{"compound": "PtS2", "space_group": "P6_3/mmc", "method": "r2SCAN+D3(BJ)", "DOS within ~0.2 eV of E_F [states/eV per atom]": 0.606, "energy relative to the 1T phase [meV per atom]": 620.5}
{"compound": "ordered HgS0.5Te0.5", "space_group": "P4/mmm", "system": "at 3 GPa", "method": "AM05", "DOS within ~0.2 eV of E_F [states/eV per atom]": 0.404, "mean Fermi velocity ⟨v_F⟩ [10⁵ m/s]": 6.908, "enthalpy difference with respect to the P4/nmm structure [meV per atom]": 33.62}